Simulation summary

compound  system  method  result
gallium(III) nitride  Sn–Zn defect pair (SnGa–ZnGa)  r2SCAN  lowest energy found relative to the nearest-neighbour configuration for defects 4.5 Å apart in charge state 0 0.14 eV
monoclinic hafnium dioxide  N–Nb defect pair (NO–NbHf)  r2SCAN  lowest energy found relative to the nearest-neighbour configuration for defects 4.6 Å apart in charge state 0 0.51 eV; lowest energy found relative to the nearest-neighbour configuration for defects 4.92 Å apart in charge state 0 0.53 eV
aluminium nitride  Li–Sc defect pair (LiAl–ScAl)  r2SCAN  lowest energy found relative to the nearest-neighbour configuration for defects 4.37 Å apart in charge state -2 0.11 eV